Calculated properties

Crystal & Symmetry & Method & Frequency of the lowest Γ-point optical mode (negative values denote imaginary frequencies) [cm-1] \\
\hline
thallium bismuth diselenide & R3m, rhombohedral & DFT (PBEsol) & 43.45 \\